Simulation summary

## isolated Mo adatom on Mo(110) with 0.25 ML of Bi substituted into the surface layer
r2SCAN+rVV10 results
remark: the added element's arrangement is assumed
height above the topmost atom of the clean surface at the saddle point of the lowest-barrier hop: 1.14 angstrom
Bader charge at the transition state for the most favourable hop: 0.20 e
absolute Hirshfeld spin moment of the adatom at the saddle point of the easiest hop: 1.87 μB